First-principles data

Crystal, Space group, Case, Theory, Remark, Result
Ga4 Nb2 Ti1, No. 139, "tungsten-for-titanium substitution, 1 in 4", r²SCAN+D3(BJ), -, substitution energy 2.66 eV
Ir1 Si2 Ti2, No. 127, -, DFT (r2SCAN), -, density of states within about 0.2 eV of the Fermi level 0.470 states/eV per atom
Fe2 Mn1 Ni3, No. 38, "(110) slab, 6.1 Å film", BLYP, -, net moment 1.76 μB/atom
C7 Ge1 Si6 Sn2, No. 8, "neutral tin vacancy (site 2 of 2), 32-atom cell", DFT (r2SCAN), -, density of states within about 0.4 eV of the Fermi level 0.160 states/eV per atom
Sr2Ni2As2N, P-1, -, HISS, -, calculated band gap 0.00 eV
Th2Tl2Au2SeS5, Amm2, -, DFT-PBEsol, -, density 8.306 g/cm³; mean distance to the nearest neighbour 2.662 Å; lattice constant a 10.62 Å; lattice constant b 4.120 Å; lattice constant c 13.76 Å; mean distance from Se to its 3 nearest neighbours 2.766 Å
ordered Ba0.5Sr0.5Al2O4, No. 1, -, DFT (LDA), doubtful: it includes the strain energy of another functional's geometry, energy of formation -3.32 eV/atom
Pd9 Pt1 Sn2, No. 123, "cadmium-for-tin substitution, 1 in 4", OFR2, doubtful: it includes the strain energy of another functional's geometry, substitution energy 0.74 eV